Computed values

compound & symmetry & system & functional & remark & result \\
\hline
SrGaAlTe₄ & I222, No. 23 & - & DFT-PBE & - & ρ 4.858 g/cm^3; mean nearest-neighbour distance 2.782 Å; length of lattice vector a 6.736 Å; cell length b 8.372 Å; c lattice constant 8.421 Å; average nearest-neighbor distance at the 8-coordinate Sr site 3.531 Å \\
SnPtS4 & P3m1 & -0.8% uniaxial strain along [11-20] & PET-OMat-S+D3(BJ) (machine-learned potential) & - & mean atomic volume 20.2 Å³/atom \\
proustite (silver thioarsenite) & - & -3.6% biaxial strain in the (0001) plane & TPSS & doubtful & electron band mass 0.40 m_0 \\
rutile (titanium dioxide) & - & +3% biaxial strain in the (100) plane & optB86b-vdW & - & strain energy 18.08 meV/atom; avg. in-plane stress (+ = tension) 9.559 GPa \\
WNbS₄ & - & 2D sheet & DFT-PBEsol & - & workfunction 5.95 eV \\
LiAl₃ & P6₃/mmc, No. 194 & on the lattice of LiZn3 & DFT-r2SCAN & doubtful & N(E) within ~0.2 eV of EF 0.322 states/eV per atom \\
VPt3BSi3 & P63/m & - & DFT-PBE & - & mean atomic volume 14.1 Å³/atom \\
ordered Sn₀.₂Si₀.₈C & R3m, No. 160 & +2.4% biaxial strain in the (10-10) plane & PET-OMAD-S (machine-learned potential) & - & mean atomic volume 11.8 Å³/atom \\